Calculated properties

Compound; Space group; System; Functional; Remark; Result
tetragonal LaPdSi; I41md; (110) facet, film thickness 12.0 Å; r2SCAN+D3(BJ)-ATM; -; surface energy 1.32 J/m²
trigonal AgCu4Al3; P3m1; -; DFT (PBEsol); without LO-TO splitting; highest zone-center phonon frequency 320 cm⁻¹
tetragonal MnGaSn; I4/mmm; (001) facet, film thickness 18.3 Å; DFT (PBEsol); -; "density of states within about 0.2 eV of the Fermi level 0.667 states/eV per atom; spin polarisation near the Fermi level 15.88 %; largest spin moment on one atom 2.301 μB"
tetragonal MnPdNiGa; I-4m2; (100) facet, film thickness 9.5 Å; PBEsol+DMFT; -; theoretical band gap 0.00 eV